Simulation summary

formula & symmetry & method & superconducting Tc for a Coulomb pseudopotential of 0.10 [K] & superconducting Tc for a Coulomb pseudopotential of 0.16 [K] \\
\hline
NiCuZn2 & P4/mmm & r2SCAN meta-GGA & 0.00 & 0.00 \\
Co3NiSi8 & Pm-3m & r2SCAN meta-GGA & 0.13 & 0.00 \\
Rh3Te8 & R-3 & r2SCAN meta-GGA & 0.23 & 0.00 \\
Y3Pd2AgIn3 & P-62m & r2SCAN meta-GGA & 0.38 & 0.00 \\
SrYSn6 & P4/mmm & PBEsol+SOC & 3.5 & 1.9 \\
Nb5B6 & Cmmm & r2SCAN meta-GGA & 0.42 & 0.00 \\
Sc3RhGaAl2Ge2 & Amm2 & r2SCAN meta-GGA & 0.00 & 0.00 \\
CuAl & C2/m & r2SCAN meta-GGA & 0.00 & 0.00 \\
PdTe2 & P-3m1 & PBEsol+SOC & 1.7 & 0.55 \\
SrIr2Ge2 & I4/mmm & PBEsol+SOC & 0.00 & 0.00 \\
La7Rh3 & P63mc & r2SCAN meta-GGA & 4.5 & 2.8 \\
tetragonal WB & - & r2SCAN meta-GGA & 2.3 & 0.60 \\